First-principles data

With GGA-PBE, we obtain for Br<sub>2</sub>Cs<sub>2</sub>I<sub>4</sub>Sn (space group No. 139) a formation energy of -1.34 eV/atom.
With r2SCAN+rVV10, we obtain for BiSb<sub>2</sub>ScTe<sub>6</sub> (space group No. 6) (remark: doubtful: it includes the strain energy of another functional's geometry) a formation energy of -0.48 eV/atom.